Calculated properties

With r²SCAN, we obtain for Al₈Fe₄Hf (I4/mmm) (at p = 5 GPa) a net moment of 0.45 μB/atom. Calculations on Ni₂NpSi₂ (I4/mmm) with HSE06 yield a net moment of 0.00 μB/atom. With PBEsol+SOC, we obtain for GaPd₈Co₂ (C2/m) a net moment of 0.50 μB/atom. Calculations on CoCuO4 (I41md) (on the lattice of IrCuO4) with SCAN+rVV10 yield a net moment of 0.66 μB/atom. Calculations on BiCo₂SbO₆ (R3̄) (FM state) with r²SCAN yield a net moment of 0.60 μB/atom. With PBEsol, we obtain for CoCeSb₂ (P4/nmm) ((110) in-plane biaxial strain of +0.8%) a net moment of 0.20 μB/atom. With PBEsol, we obtain for L12 PtFe₃ (uniaxial strain ε = +4.5% along [110]) a net moment of 2.14 μB/atom. Experiment gives unstrained PtFe3 (Cu3Au type, Pm-3m) a saturation moment per atom of 2.24 μB (0 K, ordered state). Calculations on Zr₂ZnFeO₆ (R3) with HSE06 yield a net moment of 0.40 μB/atom. Calculations on ZnMn2TiO6 (R3) (+1.5% biaxial strain in the (0001) plane) with PBEsol yield a net moment of 0.20 μB/atom. Calculations on IrCo2Ni8 (C2/m) (-3% uniaxial strain along [010]) with r²SCAN yield a net moment of 0.93 μB/atom. Calculations on AgRhFe (P4/nmm) with PBEsol (remark: not the ground state) yield a net moment of 0.91 μB/atom. With PBEsol, we obtain for MnPt10 (C2/m) a net moment of 0.39 μB/atom. Calculations on B2 AuTi (Pm3̄m) (at p = 2.5 GPa) with r²SCAN+rVV10 (remark: doubtful) yield a net moment of 0.56 μB/atom. With MS1, we obtain for Mn₆Te₅S (R32) (remark: not the ground state; doubtful: it relaxed to a cell whose proportions differ from the given one's by over 8%) a net moment of 2.46 μB/atom. With rev-vdW-DF2, we obtain for TaMo₂VO₈ (P3m1) a net moment of 0.09 μB/atom. With PBEsol, we obtain for Ni₃Fe₈Mn (Pmmm) (at p = 5 GPa) a net moment of 2.05 μB/atom.